Calculated properties

* trigonal La₃As₂Sb (P3̄m1): DFT-r2SCAN calculated energy band gap 0.00 eV
* rhombohedral FrYSe₂ (R3̄m), ε_[112̄0] = -0.8%, uniaxial: DFT-PBEsol energy difference ΔE with respect to the unstrained lattice 0.343 meV per atom, stress along the uniaxial loading direction (positive for tension) -0.437 GPa
* orthorhombic Rb₃NaLiI₅ (Imm2): DFT (LDA) calculated energy band gap 3.15 eV
* trigonal Cd₃Hg₃S₂Se₄ (P3m1): DFT-r2SCAN (remark: doubtful: the gap is so narrow that the bands may be crossed or inverted) calculated energy band gap 0.02 eV